DFT results

GeSeTe (space group Immm) (at 4.5 GPa) was studied in r2SCAN+D3(BJ), where its DOS near EF (about ±0.2 eV) equals 0.210 states/eV per atom.